At the r2SCAN level, tetragonal Ca2Pt3AgAl4 in P-4m2, no. 115 shows a bulk resistivity times mean free path along the axis where the product is largest of 24.5 ×10⁻¹⁶ Ω m². At the r2SCAN level, monoclinic Y10Si3Se7 in C2/m, no. 12 shows a bulk resistivity times mean free path along the axis where the product is largest of 24.4 ×10⁻¹⁶ Ω m².